First-principles data

Q: What does rev-vdW-DF2 give for a bilayer of α-In2Se3-type In2Te3 (fourfold side down) on α-In2Se3-type In2Te3 (fourfold side up) sliding from AcBbA BcCaB to AcBbA CaAbC stacking (sites lettered from the bottom, anions in capitals) (remark: not checked against measurements; a layer's own planes slip at some shifts, so it may keep its form only by symmetry; sensitive to the choice of valence shells)?
A: The energy of a shear domain wall (Frenkel-Kontorova model) is 0.610 eV/nm, the energy of a tensile domain wall (Frenkel-Kontorova model) is 1.127 eV/nm and the width of a tensile domain wall (Frenkel-Kontorova model) is 5.73 nm.